DFT results

Calculations on an O atom (bonded to 2 Si at 1.64 to 1.65 Å and 1 Hf at 2.48 Å; 1.7 Å from the defect's centre; 0.7 Å into the amorphous SiO2 from the interface) at an O vacancy (charge +2; 0.2 Å into the monoclinic HfO2 from the interface) in a stack of monoclinic HfO2(001) on amorphous SiO2 with PBEsol ΔSCF on HSE06 geometries (remark: atoms' shifts narrowly missed their lab check; one small model of the interface; includes a wider rearrangement of the stack; atoms move off their sites; the defect has rebonded away from its first site; not converged with the cell's size) yield a XPS binding-energy shift of O 1s from the same atom's defect-free value of 1.86 eV, an initial-state contribution to the O 1s core-level shift relative to the same atom without the defect of 1.40 eV and a final-state contribution to the O 1s core-level shift relative to the same atom without the defect of 0.46 eV.

Calculations on an O atom (neighbours Ga at 1.87 Å (which has 4 O), In at 2.11 Å (5 O), In at 2.22 Å (6 O), In at 2.58 Å (4 O); 2.07 Å from the defect) at an O vacancy (charge 0; the missing O was bonded to 3 In and 1 Ga; nearest metals In at 1.3 Å, Ga at 2.0 Å, In at 2.4 Å, In at 2.5 Å and Zn at 3.1 Å) in amorphous oxide with a metal composition of In:Ga:Zn = 1:2:1 with HSE06 ΔSCF on r2SCAN geometries (remark: not checked against measurements; a learned potential made the glass) yield an O 1s XPS binding energy shift vs. the mean over O atoms in the defect-free film of 0.26 eV.

With r2SCAN ΔSCF, we obtain for an O atom (neighbours Ga at 1.82 Å (which has 4 O), Zn at 1.94 Å (4 O), In at 2.13 Å (4 O); 2.93 Å from the defect) at an O vacancy holding one H (charge -1; as H on metal; the missing O was bonded to 1 In and 2 Ga; nearest metals Ga at 1.6 Å, In at 2.1 Å, Ga at 2.5 Å, Zn at 3.4 Å and In at 3.5 Å) in low-density non-crystalline InGaZnO4 (mass density 5.53 g/cm³) (remark: not checked against measurements; a learned potential made the glass; metals trap two of the electrons, and in HSE06 such forms are almost never as stable as charge +1; includes a lasting rearrangement of the glass; without the cell's charged background, about 0.2 eV higher per unit of positive charge) an O 1s XPS binding energy shift vs. the mean over O atoms in the defect-free film of 0.04 eV.

With r2SCAN ΔSCF, we obtain for N on O's site next to a vacancy of O in cubic Sc2O3 [Ia-3] (charge -1, atom: O with 4 Sc at 2.06 to 2.17 Å, 2.8 Å from the defect) (remark: such values missed their lab check) an O 1s core-level shift (CLS) referenced to the ideal bulk crystal of -0.39 eV, an initial-state term of ΔEB(O 1s) (defective minus perfect crystal) of -0.33 eV and a final-state term of the O 1s CLS (referenced to the defect-free bulk) of -0.06 eV.

With HSE06 ΔSCF, we obtain for an O atom (bonded to 2 Al at 1.84 to 1.85 Å and 1 In at 2.13 Å; 3.7 Å from the defect's centre; 1.6 Å into the amorphous Al2O3 from the interface) at an O vacancy with added 2 H (charge +4; 0.3 Å into the amorphous InGaZn4O7 from the interface) in a stack of a-Al2O3-coated a-InGaZn4O7 (remark: atoms' shifts narrowly missed their lab check; one small model of the interface; includes a wider rearrangement of the stack; atoms move off their sites; the passivant doesn't stay bonded at the defect) a XPS binding-energy shift of O 1s from the same atom's defect-free value of 1.02 eV.

With r2SCAN ΔSCF, we obtain for the complex formed by Al incorporated on the Hf sublattice and a vacant O site in monoclinic HfO2 (charge -1, on the O site with 4 Hf at 2.14 to 2.25 Å, atom: O with 1 Al at 1.85 Å and 2 Hf at 2.03 to 2.13 Å, 1.9 Å from the defect) (remark: such values missed their lab check) a ΔEB(O 1s) relative to the same site in the perfect lattice of -0.34 eV, an O 1s core-level shift with respect to the site-averaged pristine bulk value of -0.58 eV, an initial-state contribution to the O 1s core-level shift relative to the same site in the perfect crystal of -0.43 eV and a ΔEB(O 1s) due to final-state effects (vs. the same site in the pristine host) of 0.09 eV.

Calculations on an O atom (bonded to 1 H at 0.98 Å, 1 Ga at 1.85 Å and 1 In at 2.29 Å; bonded to the added H; 2.0 Å into the amorphous InGaZnO4 from the interface) at an O vacancy with added H (charge +3; 1.2 Å into the amorphous InGaZnO4 from the interface) in a stack of amorphous SiO2 on amorphous InGaZnO4 with PBEsol ΔSCF on HSE06 geometries (remark: atoms' shifts narrowly missed their lab check; one small model of the interface; includes a wider rearrangement of the stack; atoms move off their sites; the passivant doesn't stay bonded at the defect) yield a XPS binding-energy shift of O 1s from the same atom's defect-free value of 1.90 eV, an initial-state contribution to the O 1s core-level shift relative to the same atom without the defect of 1.17 eV and a final-state contribution to the O 1s core-level shift relative to the same atom without the defect of 0.73 eV.

With PBEsol ΔSCF on r2SCAN geometries, we obtain for the complex formed by C incorporated on the O sublattice and Zr incorporated on the Si sublattice in quartz (SiO2) [P3221] (charge +2, atom: O with 1 C at 1.27 Å and 1 Si at 1.73 Å, 1.3 Å from the defect) (remark: such values missed their lab check; less sure, as charge may have moved towards the hole) an O 1s core-level shift (CLS) referenced to the ideal bulk crystal of 3.39 eV.

With PBEsol ΔSCF on r2SCAN+rVV10 geometries, we obtain for an O atom (in CH3O; bonded to C, and to 3 Mo of the surface) of reacted MeOH (split into CH3O (on Mo) and H (on Mo)) on adsorbate-free Mo (110) facet (adsorbate coverage of 0.89 per nm²) (remark: not checked against measurements; other products may be lower) a core-level O 1s binding-energy shift (relative to O bonded to H and C in gaseous MeOH, after adding the adsorbate-free surface's work function) of -2.02 eV.

Calculations on an O atom (bonded to 2 Si at 1.61 to 1.62 Å with an angle of 120°; 3.3 Å from the defect's centre; 0.5 Å into the amorphous SiO2 from the interface) at a Si dangling bond (backed by three Si, a centre of the Pb family) (charge -1; 1.8 Å into the Si from the interface) in a stack of SiO2-covered Si(110) (model #2) with HSE06 ΔSCF (remark: atoms' shifts narrowly missed their lab check; one small model of the interface) yield an oxygen 1s binding energy minus its average over the interior of the amorphous SiO2 lacking the defect of -1.65 eV.

Calculations on an O atom (neighbours Ga at 1.86 Å (which has 4 O), Ga at 1.91 Å (4 O), Zn at 1.98 Å (4 O), Ga at 2.29 Å (6 O); 3.93 Å from the defect) at interstitial H (charge -1; as H on metal; nearest metals In at 1.7 Å, Zn at 1.9 Å, Ga at 2.3 Å, Ga at 2.9 Å and In at 3.3 Å) in amorphous oxide with a metal composition of In:Ga:Zn = 1:3:2 with r2SCAN ΔSCF (remark: not checked against measurements; a learned potential made the glass; usually not the lowest form at this charge; without the cell's charged background, about 0.2 eV higher per unit of positive charge) yield an O 1s XPS binding energy shift vs. the mean over O atoms in the defect-free film of 0.08 eV.

Calculations on an O atom (bonded to C; O-C 1.17 Å) of intact adsorbed Co(CO)3(NO) on bare NiAl(110) (coverage 1.08 per nm²) with PBEsol ΔSCF on r2SCAN+rVV10 geometries (remark: not checked against measurements) yield an O 1s BE shift (after adding the work function of the surface without adsorbates, reference: O attached to C in Co(CO)3(NO) vapor) of -3.82 eV.